tetragonal BaAg2BSe4 (space group #121)
functional: r2SCAN
near-Fermi-level density of states (DOS, window half-width ≈ 0.2 eV): 0.405 states/eV per atom

InSnBi, (100) film, about 9 Å thick, with Hg for the outermost In
functional: GAM
near-Fermi-level density of states (DOS, window half-width ≈ 0.2 eV): 0.456 states/eV per atom

hexagonal LaC8 (space group #191)
functional: LDA
near-Fermi-level density of states (DOS, window half-width ≈ 0.2 eV): 0.192 states/eV per atom

rhombohedral Co2Pd3Ni2 (space group #160)
functional: PBEsol
near-Fermi-level density of states (DOS, window half-width ≈ 0.2 eV): 1.215 states/eV per atom
spin polarisation in the vicinity of the Fermi level: -70.36 %
largest on-site spin moment: 1.962 μB

Pd6Au5Al (space group Immm), (001) surface, 6.2 Å film
functional: HSE06
near-Fermi-level density of states (DOS, window half-width ≈ 0.2 eV): 0.253 states/eV per atom

NbAu4 (space group I4/m)
functional: r²SCAN+D3(BJ)+SOC
near-Fermi-level density of states (DOS, window half-width ≈ 0.2 eV): 0.799 states/eV per atom

tetragonal Nb5W3(1 1 0) surface (space group #123), 6.8 Å thick film
functional: rev-vdW-DF2
near-Fermi-level density of states (DOS, window half-width ≈ 0.2 eV): 1.067 states/eV per atom

tetragonal YbCr2Si2 (space group #139)
functional: OFR2
remark: 4f moments left out
near-Fermi-level density of states (DOS, window half-width ≈ 0.2 eV): 0.710 states/eV per atom
spin polarisation in the vicinity of the Fermi level: 20.98 %
largest on-site spin moment: 0.121 μB

trigonal In2Sn7 (space group #162)
functional: HSE12s+SOC
near-Fermi-level density of states (DOS, window half-width ≈ 0.2 eV): 0.418 states/eV per atom

orthorhombic BaMg2Ga6 (space group #71)
functional: r²SCAN+SOC
near-Fermi-level density of states (DOS, window half-width ≈ 0.2 eV): 0.290 states/eV per atom

rhombohedral Ni3Ge2 (space group #166)
functional: r2SCAN
near-Fermi-level density of states (DOS, window half-width ≈ 0.2 eV): 0.567 states/eV per atom

orthorhombic TaNb2Ru5(1 0 0) surface (space group #55), 8.1 Å thick film
functional: HISS
near-Fermi-level density of states (DOS, window half-width ≈ 0.2 eV): 0.413 states/eV per atom

tetragonal ordered W0.75Mo0.25 (space group #139)
functional: PBEsol
near-Fermi-level density of states (DOS, window half-width ≈ 0.2 eV): 0.501 states/eV per atom

tetragonal La4Y4Sc(0 0 1) surface (space group #139), 5.1 Å thick film
functional: r²SCAN+SOC
remark: doubtful
near-Fermi-level density of states (DOS, window half-width ≈ 0.2 eV): 1.952 states/eV per atom

tetragonal Mg5Au3(1 0 0) surface (space group #140), 10.6 Å thick film
functional: r²SCAN+SOC
near-Fermi-level density of states (DOS, window half-width ≈ 0.2 eV): 0.366 states/eV per atom

tetragonal Hf2Nb2Zn(1 1 0) surface (space group #139), 7.0 Å thick film
functional: HSE06
near-Fermi-level density of states (DOS, window half-width ≈ 0.2 eV): 0.550 states/eV per atom